KCuFe(PO4)2 (space group P21/c)
functional: r²SCAN+U
electron density of states mass: 19 m_e
effective density of conduction states at 300 K: 2e+21 per cm³
distance to the next conduction band of its spin: 0.00 eV
hole mass: 16 m_e
hole density of states mass: 10 m_e
effective density of valence states at 300 K: 8.3e+20 per cm³

AlAs3O9 (space group No. 9)
functional: DFT-r2SCAN
electron density of states mass: 0.53 m_e
effective density of conduction states at 300 K: 9.7e+18 per cm³
distance to the next conduction band: 1.38 eV
hole mass: 6.6 m_e
hole density of states mass: 15 m_e
effective density of valence states at 300 K: 1.5e+21 per cm³

LaB2O4Br (space group P-1)
functional: DFT-r2SCAN
electron density of states mass: 39 m_e
effective density of conduction states at 300 K: 6.2e+21 per cm³
distance to the next conduction band: 0.00 eV
hole mass: 1.7 m_e
hole density of states mass: 5.8 m_e
effective density of valence states at 300 K: 3.5e+20 per cm³

Gd3(BO3)2F3 (space group No. 15)
functional: DFT-r2SCAN
electron density of states mass: 37 m_e
effective density of conduction states at 300 K: 5.6e+21 per cm³
distance to the next conduction band of its spin: 0.00 eV
distance to the conduction bottom of the other spin: 0.20 eV
hole mass: 7.8 m_e
hole density of states mass: 10 m_e

Fr3WH7 (space group Fmm2)
functional: DFT-r2SCAN
electron density of states mass: 0.85 m_e
effective density of conduction states at 300 K: 2e+19 per cm³
distance to the next conduction band of its spin: 0.44 eV
hole mass: 12 m_e
hole density of states mass: 9.1 m_e
effective density of valence states at 300 K: 6.9e+20 per cm³

rubidium lead vanadium oxide RbPbVO5 (space group No. 15)
functional: DFT-r2SCAN
electron density of states mass: 1.2 m_e
effective density of conduction states at 300 K: 3.2e+19 per cm³
distance to the next conduction band: 2.33 eV
hole mass: 5.4 m_e
hole density of states mass: 11 m_e
effective density of valence states at 300 K: 9.6e+20 per cm³

Cs2InCmI6 (space group No. 225)
functional: r²SCAN+rVV10
electron density of states mass: 16 m_e
effective density of conduction states at 300 K: 1.6e+21 per cm³
distance to the next conduction band of its spin: 0.06 eV
distance to the conduction bottom of the other spin: 0.53 eV
hole mass: 0.37 m_e
hole density of states mass: 0.55 m_e

Na2Lu(CO3)2F (space group C2/c)
functional: DFT-r2SCAN
electron density of states mass: 5.0 m_e
effective density of conduction states at 300 K: 2.8e+20 per cm³
distance to the next conduction band: 0.01 eV
hole density of states mass: 22 m_e
effective density of valence states at 300 K: 2.6e+21 per cm³
distance to the next valence band: 0.00 eV